Simulation summary

Calculations on an unsupported 8-cation-layer (101) slab cleaved from ferroelectric o-ZrO2 (Pca21) (polar axis c, with 1 H2O taken up on each face per 37 Å² cell) with r2SCAN on r2SCAN+rVV10 geometries (remark: not checked against measurements; includes the effect of the field from its faces' net charge; it may have no barrier to the lower form; only metastable) yield a surface excess energy per unit area relative to the parent crystal and gaseous H2O at 0 K, averaged over both sides of 1.077 J/m2 and an E_rel w.r.t. monoclinic P21/c bulk and H2O(g) at 0 K of 361.6 meV per cation.
Calculations on an unsupported 8-cation-layer (101) slab cleaved from ferroelectric o-Hf0.5Zr0.5O2 (Pca21) (polar axis c, Hf and Zr in alternate planes, with 3 × (O replaced by NH) on each face per 37 Å² cell) with one-shot HSE06 on r2SCAN+rVV10 orbitals and geometries (remark: not checked against measurements; includes the effect of the field from its faces' net charge; it may have no barrier to the lower form; only metastable) yield a surface excess energy per unit area, averaged over the top and bottom surfaces and referenced to the crystal and free NH3 and H2O at 0 K of 3.228 J/m2, an E − E_ref (ref.: bulk monoclinic P21/c with isolated NH3 and H2O at 0 K) of 993.0 meV per cation and a ΔE per O → NH substitution vs. the bare slab (NH3 in, H2O out, negative if favorable) of 1.091 eV.